DFT results

| crystal | functional | self-trapping energy [eV] | hopping barrier [eV] | optical depth [eV] |
|---|---|---|---|---|
| hole carrier in the zircon phase of HfSiO4 with applied lattice strains of 0% and −2% | VASP (tuned hybrid, single points) | 0.429 | 0.288 | 2.01 |
| h⁺ in Ga2O3 (corundum) at +3% and −1.2% strain | Our DFT code (PBEsol+U) | 1.19 | 0.550 | 3.06 |
| h⁺ in In2O3 (corundum) at −2.5% and +2% strain | VASP (tuned hybrid, single points) | 0.304 | 0.248 | 1.54 |
| h⁺ in MgO at +1% and +0.5% strain | Our DFT code (PBEsol with a tuned U) | 0.340 | 0.401 | 1.95 |
| hole in rutile SnO2 under strains of 0% and −3% | Our DFT code (PBEsol+U) | 0.871 | 0.481 | 2.36 |
| a hole in rutile GeO2 at strains of +3% and +1.3% | VASP (tuned hybrid, single points) | 0.147 | 0.311 | 1.68 |